Experimentally, MoN (phase not stated) has a formation enthalpy of -70 kJ/mol.
Q: What does PBE give for B1-MoN (Fm-3m)?
A: The E_f is -0.22 eV atom⁻¹.